- LaTi4Pd2 (P42/mnm): DFT (r2SCAN) enthalpy of formation -0.3 eV atom⁻¹
- La2VTe4 (Imma): r2SCAN+rVV10 enthalpy of formation -1.4 eV atom⁻¹
- SrPtAl (P-6m2): DFT (r2SCAN) enthalpy of formation -0.9 eV atom⁻¹
- SrMo2O5 (Pmma): DFT (r2SCAN) enthalpy of formation -2.4 eV atom⁻¹
- MgZr2SnO6 (Pmc21): r2SCAN+rVV10 enthalpy of formation -3.0 eV atom⁻¹
- FeScAlCrTe6 (Cm): r2SCAN+rVV10 enthalpy of formation -0.5 eV atom⁻¹
- V4CrRh (P4/nmm): DFT (r2SCAN) enthalpy of formation -0.2 eV atom⁻¹
- Ti3Pd8Zn2Sn3 (Pm-3m): DFT (r2SCAN) enthalpy of formation -0.6 eV atom⁻¹
- In2TeSe4 (I4/m): r2SCAN+rVV10 enthalpy of formation -0.5 eV atom⁻¹
- CoAl2 (P4/mmm): DFT (r2SCAN) enthalpy of formation -0.4 eV atom⁻¹
- thiospinel CuTi2S4 (Fd-3m): DFT (r2SCAN) enthalpy of formation -1.4 eV atom⁻¹
- As2TeS2 (P-1): r2SCAN+rVV10 enthalpy of formation -0.1 eV atom⁻¹
- La(ClO2)(SO4) (P21/c), no spin: r2SCAN+rVV10 enthalpy of formation -1.8 eV atom⁻¹
- AlRhZrO5 (Pc): DFT (r2SCAN) enthalpy of formation -2.7 eV atom⁻¹
- VCrMn4Co6B6 (Pmm2): DFT (r2SCAN) enthalpy of formation -0.4 eV atom⁻¹
- ThTe2I2 (P-1): r2SCAN+rVV10 enthalpy of formation -1.2 eV atom⁻¹
- SnCF8 (P-421m): r2SCAN+rVV10 enthalpy of formation -2.3 eV atom⁻¹
- NiGe3 (R-3m): DFT (r2SCAN) enthalpy of formation 0.0 eV atom⁻¹
- VZn (Cmmm): DFT (r2SCAN) enthalpy of formation -0.1 eV atom⁻¹
- Ga2AlSbTe6 (C2/m): r2SCAN+rVV10 enthalpy of formation -0.3 eV atom⁻¹
- Fe2OF4 (Amm2): r2SCAN+U enthalpy of formation -2.4 eV atom⁻¹
- Mo5O12 (Ia-3d): r2SCAN+U enthalpy of formation -1.9 eV atom⁻¹
- In2O (P4/nmm): DFT (r2SCAN) enthalpy of formation -1.0 eV atom⁻¹
- Li2FeF4 (P21/c): r2SCAN+U enthalpy of formation -2.9 eV atom⁻¹
- TiTa2O6(O2) (F222): DFT (r2SCAN) enthalpy of formation -2.7 eV atom⁻¹
- TiTaN3 (Cmcm): DFT (r2SCAN) enthalpy of formation -1.3 eV atom⁻¹
- LiMn4Ir2Pt4Cu (P4/mmm): DFT (r2SCAN) enthalpy of formation -0.4 eV atom⁻¹
- ScMg3TiSb4 (Cmc21): r2SCAN+rVV10 enthalpy of formation -0.5 eV atom⁻¹
- Sc16RhGa6Al9 (Fm-3m): DFT (r2SCAN) enthalpy of formation -0.6 eV atom⁻¹
- Rh3Te8 (R-3): DFT (r2SCAN) enthalpy of formation -0.4 eV atom⁻¹
- Ru2SiO6 (R-3): DFT (r2SCAN) enthalpy of formation -1.5 eV atom⁻¹
- CaGe2Bi2 (R-3m): DFT (r2SCAN) enthalpy of formation -0.1 eV atom⁻¹